Computed values

| crystal | space group | case | method | remark | result |
|---|---|---|---|---|---|
| AgVP₂O₇ | #14 | - | r2SCAN+U and HSE06 | - | ion-clamped dielectric constant 3.15; lattice contribution to the permittivity ε_latt 5.60; refractive index 1.78; Δn 0.025; reflectivity below the band gap 0.078; electronic part of the polarisability (α_el) 13.2 Å³ per formula unit |
| K₂AgBi | #63 | for T = 300 K | r2SCAN+rVV10 | - | median phonon mean free path for heat conduction 18 nm; median v_g of heat-carrying phonons 1.4 km/s; κ-weighted median phonon relaxation time 11 ps |
| CaCuScTe₃ | #11 | electrons as charge carriers | r2SCAN + spin-orbit coupling | The undoped crystal's own electrons and holes change the coefficient by 10 μV/K or more up to 10¹⁸ per cm³ at 300 K, up to 10¹⁹ at 600 K and up to 10²⁰ at 900 K, and the second set's often at heavier doping and lower temperature too. Those values hang on the gap, and on giving electrons and holes the same relaxation time. r2SCAN usually makes a gap too narrow. HSE06 gives these bands a gap of 0.70 eV | thermoelectric power at 900 K and a carrier density of 1e+18 cm⁻³ -22 μV K⁻¹; thermoelectric power at 900 K and a carrier density of 1e+19 cm⁻³ -89 μV K⁻¹; thermoelectric power at 900 K and a carrier density of 1e+20 cm⁻³ -178 μV K⁻¹; thermoelectric power at 900 K and a carrier density of 1e+21 cm⁻³ -62 μV K⁻¹ |
| hafnium selenite (Hf(SeO₃)₂) | #146 | for T = 300 K | r2SCAN+rVV10 | - | lattice heat conductivity 1.9 W/m-K; isotopically pure κ_ph 1.9 W/m-K; κ_L at 100 nm grain size 1.5 W/m-K; thermal diffusivity of the lattice 0.94 mm²/s; isochoric volumetric heat capacity 2.06 MJ/(m³ K); heat-capacity-weighted anharmonic phonon linewidth as a percentage of frequency 6.0 |
| EuMnSbF | #129 | - | r2SCAN meta-GGA | - | vibrational free energy at 50 K 27 meV/atom; vibrational free energy at 100 K 22 meV/atom; vibrational free energy at 200 K -1 meV/atom; vibrational free energy at 298 K -34 meV/atom; vibrational free energy at 600 K -181 meV/atom; vibrational free energy at 1000 K -434 meV/atom |
| molybdenum tetrafluoride (MoF₄) | #1 | - | r2SCAN+U+rVV10 and HSE06 | signs depend on the cell's orientation | e11 component of the piezoelectric stress tensor 0.03 C/m²; e12 component of the piezoelectric stress tensor 0.02 C/m²; e13 component of the piezoelectric stress tensor -0.03 C/m²; e14 component of the piezoelectric stress tensor 0.00 C/m²; e15 component of the piezoelectric stress tensor -0.05 C/m²; e16 component of the piezoelectric stress tensor -0.02 C/m² |
| FeB-type LaCu | - | - | r2SCAN meta-GGA | - | ħω_p 2.4 eV; rms Fermi velocity 0.32 ×10⁶ m/s; total density of states at E_F (spin up + spin down) 0.54 per eV per atom; electron-phonon coupling strength 0.46; electron–phonon transport coupling constant λ_tr 0.48; energy below which phonons contribute 50% of the transport coupling constant λ_tr 8.4 meV |
| samarium formate (Sm(HCO₂)₃) | #160 | - | r2SCAN meta-GGA | - | highest longitudinal piezoelectric constant e 0.37 C/m²; largest longitudinal piezoelectric charge coefficient 5.1 pC/N; maximum piezoelectric strain constant in shear 9.9 pC/N; magnitude of the hydrostatic piezoelectric strain constant 2.2 pC/N; longitudinal piezoelectric g constant maximised over direction 79.2 mV m/N; largest squared electromechanical coupling coefficient for thickness vibration 1.8 % |
| Na2CrCl4 | P21/c | - | r2SCAN+U | - | root mean square displacement (RMSD) of Cl along the crystallographic a axis at 298 K 0.143 Å; root mean square displacement (RMSD) of Cl along the crystallographic b axis at 298 K 0.137 Å; root-mean-square displacement of chlorine along the c axis at 298 K 0.139 Å |
| Ge3O4 | P42/mbc | at 300 K | r2SCAN meta-GGA | - | median phonon mean free path for heat conduction 82 nm; median v_g of heat-carrying phonons 2.9 km/s; κ-weighted median phonon relaxation time 27 ps |
| BeSnN2 | I-42d | - | r2SCAN meta-GGA | - | total (electronic + ionic) dielectric constant 12 |
| SrRuOsO₆ | #149 | for T = 300 K | r2SCAN meta-GGA | - | phonon frequency below which 50% of the heat is carried 63 cm^-1; phonon frequency below which 90% of the heat is carried 147 cm^-1 |
| tetragonal silicon disulfide | #122 | - | r2SCAN meta-GGA | - | root-mean-square displacement of silicon along the c axis at 298 K 0.094 Å; rms vibrational amplitude of silicon in a direction perpendicular to c at 298 K 0.095 Å; root-mean-square displacement of sulfur along the c axis at 298 K 0.119 Å; rms vibrational amplitude of sulfur in a direction perpendicular to c at 298 K 0.105 Å |
| Ba2HfSe4 | I4/mmm | - | r2SCAN+rVV10 | - | ΔH_f -2.0 eV atom⁻¹ |
| BaCoTeO₆ | #5 | - | r2SCAN+U | - | vibrational free energy at 50 K 70 meV/atom; vibrational free energy at 100 K 68 meV/atom; vibrational free energy at 200 K 59 meV/atom; vibrational free energy at 298 K 42 meV/atom; vibrational free energy at 600 K -44 meV/atom; vibrational free energy at 1000 K -212 meV/atom |
| sodium electro-sodalite (Na₄Al₃Si₃O₁₂) | - | - | r2SCAN meta-GGA | - | vibrational free energy at 50 K 85 meV/atom; vibrational free energy at 100 K 83 meV/atom; vibrational free energy at 200 K 75 meV/atom; vibrational free energy at 298 K 59 meV/atom; vibrational free energy at 600 K -19 meV/atom; vibrational free energy at 1000 K -175 meV/atom |
| Cs₃TiF₇ | #127 | hole carriers | r2SCAN + spin-orbit coupling | - | thermoelectric power at 600 K and a carrier density of 1e+18 cm⁻³ 841 μV K⁻¹; thermoelectric power at 600 K and a carrier density of 1e+19 cm⁻³ 642 μV K⁻¹; thermoelectric power at 600 K and a carrier density of 1e+20 cm⁻³ 444 μV K⁻¹; thermoelectric power at 600 K and a carrier density of 1e+21 cm⁻³ 243 μV K⁻¹ |
| Co2(SO4)3 | R-3c | - | r2SCAN+U | has imaginary modes; without LO-TO splitting | highest optical phonon frequency at Γ 1222 cm^-1 |
| SrMgIr₂Si | #129 | - | PBEsol + spin-orbit coupling | - | plasma frequency along the a axis 2.4 eV; ω_p (E ∥ c) 4.2 eV |
| SrWN₃ | #1 | - | r2SCAN meta-GGA | signs depend on the cell's orientation | piezoelectric constant d31 2.6 pC/N; piezoelectric constant d32 -3.1 pC/N; piezoelectric constant d33 8.3 pC/N; piezoelectric constant d34 -14.7 pC/N; piezoelectric constant d35 -11.1 pC/N; piezoelectric constant d36 5.4 pC/N |
| YMn₂O₅ | #55 | for T = 300 K | r2SCAN+U | - | κ_L,a 8.0 W/m-K; lattice thermal conductivity along the b axis 11 W/m-K; κ_L,c 14 W/m-K |
| Ba₃ZnTiWO₉ | #186 | - | r2SCAN meta-GGA | - | electron–LO-phonon coupling constant α_e 3.68; electron polaron stabilization energy 221 meV; polaronic electron mass 3.5 mₑ; hole–LO-phonon Fröhlich coupling α_h 5.19; stabilisation energy of the hole polaron 320 meV; h⁺ polaron eff. mass 15 mₑ |
| Ti₄CN₃ | #221 | C 1s core electrons, reference: graphite, in space group 194 | r2SCAN meta-GGA | - | binding energy below the Fermi energy 281.97 eV; XPS chemical shift -2.43 eV; core-level binding energy shift due to initial-state effects -1.08 eV; final-state part of the XPS binding energy shift -1.35 eV |
| Ti₃Rh₂In₃ | #189 | - | r2SCAN meta-GGA | - | plasma frequency along the a axis 1.7 eV; ω_p (E ∥ c) 3.6 eV |
| Sb₂Te₂S | #166 | - | r2SCAN+rVV10 | may be too low, without LO-TO splitting | highest phonon frequency ω_max 235 cm^-1 |
| MnCr₂TiO₆ | #146 | - | r2SCAN+U and HSE06 | - | ion-clamped dielectric constant 5.29; lattice contribution to the permittivity ε_latt 9.70; refractive index 2.30; Δn 0.042; reflectivity below the band gap 0.155; electronic part of the polarisability (α_el) 14.4 Å³ per formula unit |
| InSbSe | #6 | for T = 600 K | r2SCAN+rVV10 | - | intragrain lattice thermal conductivity along a for a grain size of 100 nm 0.67 W/m-K; phonon thermal conductivity in the b direction inside one 100 nm grain 2.3 W/m-K; lattice contribution to the thermal conductivity along c within one grain of size 100 nm 0.35 W/m-K |
| CoMnO₄ | #26 | for T = 300 K | r2SCAN+U+rVV10 | - | median phonon mean free path for heat conduction 91 nm; median v_g of heat-carrying phonons 5.1 km/s; κ-weighted median phonon relaxation time 16 ps |
| AgSbSeS | #160 | - | r2SCAN+rVV10 | - | shortest Sb–Se distance 2.53 Å; shortest Ag–S distance 2.65 Å |
| ordered Ga₀.₂₅Al₁.₇₅O₃ | #148 | - | r2SCAN meta-GGA | - | vibrational free energy at 50 K 90 meV/atom; vibrational free energy at 100 K 90 meV/atom; vibrational free energy at 200 K 87 meV/atom; vibrational free energy at 298 K 78 meV/atom; vibrational free energy at 600 K 22 meV/atom; vibrational free energy at 1000 K -106 meV/atom |
| LiCaAs | Pnma | at 600 K | r2SCAN meta-GGA | - | κ_L,a 2.6 W/m-K; lattice thermal conductivity along the b axis 2.9 W/m-K; κ_L,c 1.9 W/m-K |
| SnVO(PO₄) | #2 | - | r2SCAN+U | - | specific heat capacity at constant volume c_V (T = 298 K) 0.498 kJ/(kg K) |